Task: estimate the HSE06 on r2SCAN geometries result for a Zn atom (bonded to 4 O; 2.32 Å from the defect) at two interstitial H from a split H2 (charge 0; as one H on metal and a hydroxyl; the metals nearest to either H are Zn at 1.7 Å, Zn at 1.7 Å, Zn at 2.3 Å, Ga at 2.4 Å and Ga at 2.6 Å) in amorphous InGaZnO4 of low density (5.53 g/cm³) (remark: such values missed their lab check; a learned potential made the glass).
Answer: nuclear quadrupole coupling constant C_Q of ⁶⁷Zn -30.2 MHz

Q: What does r2SCAN meta-GGA give for the carbon-lanthanum pair (C_O–La_Zr) in baddeleyite (zirconium oxide) (net charge +3, at the O lattice position having 3 Zr atoms 2.05 to 2.16 Å away) (remark: such values missed their lab check)?
A: The initial-state ΔBE(O 1s) vs. defect-free crystal (single atom at r = 1.7 Å from defect center) is 2.88 eV, the initial-state ΔBE(O 1s) vs. defect-free crystal (single atom at r = 2.4 Å from defect center) is 0.34 eV, the initial-state ΔBE(O 1s) vs. defect-free crystal (single atom at r = 2.7 Å from defect center) is 0.49 eV, the initial-state ΔBE(O 1s) vs. defect-free crystal (single atom at r = 2.8 Å from defect center) is 0.56 eV, the oxygen 1s initial-state core-level shift (CLS) in binding energy with respect to the pristine crystal, for the one atom with the lower value among 2 inequivalent types 2.9 Å from the center of the defect is 0.66 eV and the initial-state O 1s core-level binding energy shift relative to the pristine crystal for an atom 2.9 Å from the defect center (higher value of 2 inequivalent site types at that distance) is 3.06 eV.

Q: What does ωB97M-V//ωB97X-D3(BJ) give for the reactant complex of the gas-phase abstraction Sc(Me-amd)3 + CH3 → Sc(CH3NC(CH3)NCH2)(Me-amd)2 + CH4 (doublet; Me-amd: N,N'-dimethylacetamidinate) (remark: not checked against measurements)?
A: The ΔH(298 K) relative to separated reactants is -10.2 kJ/mol.

Q: What does HSE06 on r2SCAN geometries give for an In atom (bonded to 6 O at 2.08 to 2.61 Å) in amorphous indium gallium zinc oxide with an atomic ratio of In:Ga:Zn = 3:1:1 (quenched structure 7, no defects) (remark: such values missed their lab check, which had only other elements; a learned potential made the glass)?
A: The C_Q (e²qQ/h) of ¹¹⁵In is 292 MHz.

Task: estimate the HSE06 on r2SCAN geometries result for a Zn atom (neighbours O at 1.99, 2.00 and 2.02 Å; H at 1.61 Å; nearest metal Zn at 2.70 Å; 1.61 Å from the defect) at interstitial H (charge -1; as H on metal; nearest metals Zn at 1.6 Å, Zn at 1.7 Å, Zn at 2.9 Å, Zn at 3.1 Å and Ga at 3.2 Å) in Ga-Zn-O in the amorphous phase (Ga:Zn at. ratio 1:2) (remark: such values missed their lab check; a learned potential made the glass; usually not the lowest form at this charge).
Answer: nuclear quadrupole coupling constant C_Q of ⁶⁷Zn 16.4 MHz and EFG asymmetry parameter η 0.76

Q: What does r2SCAN meta-GGA give for La on Hf's site next to La on Zr's site in HfZrO4 (Pc) (an ordered alloy, in its lowest form at each charge) (remark: the pair may not be bound; not checked against measurements)?
A: The relaxation volume for q = -2, EF at the VBM is 29.6 Å³, the relaxation volume (charge state -2, electron reservoir at the CBM) is 25.4 Å³, the formation energy shift per percent of tensile biaxial (001) strain, q = -2, at EF = EV is -484 meV/% and the formation energy change per unit tensile strain under [100] uniaxial stress, q = -2, EF at the valence band maximum is -107 meV/%.

Task: estimate the binary-encounter-Bethe (BEB) theory on G0W0 levels//ωB97X-D3(BJ) result for gaseous CFBr (name: bromofluoromethylene) (remark: this method missed its lab check).
Answer: total electron ionization (EI) cross-section maximum 6.85 Å²

Task: estimate the HSE06 hybrid DFT result for P on Si's site next to S on O's site in α-quartz SiO2 (P3221) (in its lowest form at each charge) (remark: not checked against measurements).
Answer: thermodynamic transition level ε(+1/-1) relative to the valence band maximum at a hydrostatic volumetric strain of -1.5% 5.623 eV, thermodynamic transition level ε(+1/-1) relative to the valence band maximum at a hydrostatic volumetric strain of +1.5% 5.541 eV, defect level E(+1/-1) − Ev, (001) biaxial strain of -2% 5.655 eV, ε(+1/-1) − E_VBM for the lowest-energy orientation under [100] uniaxial stress at -1% strain 5.608 eV and ε(+1/-1) − E_VBM for the lowest-energy orientation under [100] uniaxial stress at +1% strain 5.549 eV

Task: estimate the PBE0-D3(BJ) on r2SCAN+rVV10 geometries result for the reaction P=O + HCl → P(Cl)-OH of one molecule with one P=O bond in PSG with a cation fraction P/(P + Si) of 1/9 (model Si32P4O74) (at a 1.45 Å bond chosen as representative, where the P under attack has four O neighbors at 1.45, 1.57, 1.58 and 1.58 Å and the O of the double bond is bonded to 1 P) (remark: not checked against measurements; the glass is a bond-switching model).
Answer: energy of the unreacted molecule adjacent to the bond vs. the isolated molecule and guest-free glass -0.16 eV

Q: What does optB86b-vdW on r2SCAN geometries give for a substitutional beryllium impurity at the niobium site in niobium disilicide (NbSi2) (P6_222) (remark: not checked against measurements)?
A: The Be impurity formation energy, referenced to bulk Be and bulk Nb is 3.63 eV.

Q: What does r2SCAN molecular dynamics give for a lattice Sb atom given an initial recoil energy in gallium antimonide (GaSb) (F-43m) (PKA coordinated by 4 Ga, 144-atom supercell, 0 K, recoil direction [0.17 -1 0.01], 48° from the direction to a bonded neighbor, impact parameter 1.8 Å with the Ga atom 4.8 Å ahead, single trajectory, PKA energy 15.7 eV)?
A: The E_pot(t = 7.46 fs) − E_pot(perfect crystal) is 0.63 eV, the E_pot(t = 12.1 fs) − E_pot(perfect crystal) is 1.53 eV, the E_pot(t = 16.91 fs) − E_pot(perfect crystal) is 2.63 eV, the E_pot(t = 24.56 fs) − E_pot(perfect crystal) is 4.07 eV, the E_pot(t = 35.72 fs) − E_pot(perfect crystal) is 4.91 eV and the E_pot(t = 50.94 fs) − E_pot(perfect crystal) is 5.90 eV.

Q: What does r2SCAN meta-GGA give for an O atom (bonded to 1 In, 1 Ga and 2 Zn; 2.67 Å from the defect) at interstitial H (charge -1; as H on metal; nearest metals Ga at 1.6 Å, In at 2.3 Å, Zn at 2.7 Å, In at 2.8 Å and In at 3.3 Å) in amorphous indium gallium zinc oxide with an atomic ratio of In:Ga:Zn = 3:2:1 (remark: such values missed their lab check; a learned potential made the glass; usually not the lowest form at this charge)?
A: The nuclear quadrupole coupling constant C_Q of ¹⁷O is -1.67 MHz and the EFG asymmetry parameter η is 0.61.